Simulation summary

* TaWCN (P3m1), superlattice with a 3 + 3 repeat: DFT-LDA atomic volume 12 Å^3/atom